DFT results

Task: estimate the rVV10 result for monoclinic In8TeS2Se5 [Pm, no. 6].
Answer: incompressibility 27 GPa

Q: What does MACE-MPA-0+D3(BJ) (machine-learned potential) give for a 2D form of tetragonal Cu2Bi2O2SSe [P4mm, no. 99] (1-layer)?
A: The formation energy is -0.56 eV/atom.

Q: What does HSE06 give for triclinic Hf9Zr3N5F [P-1, no. 2] (pair in the close arrangement)?
A: The near-Fermi-level density of states (DOS, window half-width ≈ 0.4 eV) is 0.385 states/eV per atom.

Task: estimate the r2SCAN result for tetragonal Mg2Y3Ag [P4/mmm, no. 123].
Answer: formation energy -0.19 eV/atom

Q: What does PET-OMAD-S (machine-learned potential) give for rhombohedral Zr3Ti5N8 [R-3m, no. 166]?
A: The C44 is 183.5 GPa and the isotropic Poisson ratio (VRH) is 0.262.

Q: What does PBEsol give for tetragonal Sr2HfZrO6 [P4/m, no. 83]?
A: The direction-averaged optical dielectric constant is 4.564, the absorption edge at α = 10 μm⁻¹ is 4.297 eV, the reflectivity at 589 nm is 14.52 %, the refractive index at a wavelength of 589 nm is 2.231, the imaginary part of the refractive index at 589 nm is 0.000 and the refractive index at a wavelength of 193 nm is 2.650.

Q: What does SevenNet-0 (machine-learned potential) give for a neutral Fe vacancy (14-fold site) in Fe8Zn [I4/mmm] (27-atom cell, Zn-rich)?
A: The formation energy E_f is 0.97 eV.

Q: What does r2SCAN give for the tetragonal zinc silicate (100) surface [I-42m, no. 121] (d_slab = 7.1 Å)?
A: The E_surf is 1.02 J m⁻².

Q: What does rev-vdW-DF2 give for a 2D form of monoclinic VTe3 [P21/m, no. 11] (1-layer)?
A: The near-Fermi-level density of states (DOS, window half-width ≈ 0.2 eV) is 0.665 states/eV per atom, the spin polarisation near the Fermi level is 33.45 % and the maximum spin magnetic moment on a single atom is 0.656 μ_B.

Task: estimate the r2SCAN result for a Zr-on-Hf substitution (site 3 of 3) in triclinic Hf5Ti2C7 [P-1, no. 2] (on 1 of 10 sublattice sites).
Answer: near-Fermi-level density of states (DOS, window half-width ≈ 0.4 eV) 0.136 states/eV per atom

Q: What does r²SCAN+rVV10+SOC give for a Bi-on-Ti substitution (8-fold site) in hexagonal Ti5Sn3 [P63/mcm, no. 193] (on 1 of 20 sublattice sites)?
A: The substitutional energy is 3.62 eV.

Task: estimate the HSE06+D3(BJ) result for a S-on-Cl substitution in monoclinic ZrCl2I2 [P2/c, no. 13] (on 1 of 12 sublattice sites).
Answer: calculated largest spacing between adjacent energy levels near the Fermi level 1.474 eV, calculated occupied-unoccupied gap 1.348 eV, total magnetic moment per cell 1 μ_B and maximum spin magnetic moment on a single atom 0.401 μ_B

Q: What does r²SCAN+rVV10 give for orthorhombic TiCo2B4 [Immm, no. 71]?
A: The near-Fermi-level density of states (DOS, window half-width ≈ 0.4 eV) is 0.440 states/eV per atom.

Q: What does r²SCAN+SOC give for trigonal La2Pd6Sn [P-3m1, no. 164]?
A: The volume is 20.0 Å³ per atom.

Task: estimate the HSE06 result for a C-on-N substitution (site 1 of 4) in monoclinic InAl3N4 [P21, no. 4] (on 1 of 16 sublattice sites).
Answer: a-axis length 5.600 Å, unit-cell edge length b 5.134 Å, c-axis length 6.453 Å, ⟨d_NN⟩ (dopant site, 4-fold coordination) 2.015 Å and ΔV_atom/V_atom 1.183 %

Task: estimate the PBEsol result for a neutral vacancy on the Fe sublattice in rhombohedral Sc2Fe3Ir [R-3m, no. 166] (24 atoms per supercell).
Answer: near-Fermi-level density of states (DOS, window half-width ≈ 0.4 eV) 0.951 states/eV per atom, spin polarisation near the Fermi level -14.10 %, total magnetic moment per cell 16.29 μ_B and maximum spin magnetic moment on a single atom 1.840 μ_B